| compound | symmetry | system | theory | remark | Fe–O distance (4th nearest O atom) [angstrom] | bond-stretching force constant k between Fe and its 4th closest O atom [eV/Å²] | Fe–O distance (5th nearest O atom) [angstrom] | bond-stretching force constant k between Fe and its 5th closest O atom [eV/Å²] | Fe–O distance (6th nearest O atom) [angstrom] | bond-stretching force constant k between Fe and its 6th closest O atom [eV/Å²] |
|---|---|---|---|---|---|---|---|---|---|---|
| ZnInGaO4 | R3m | Fe on In's site, ordered model, charge +1, 4 unpaired electrons | GGA-PBEsol | its small supercell probably lowers the symmetry | 1.96 | 2.3 | 2.11 | 0.3 | 2.20 | -0.6 |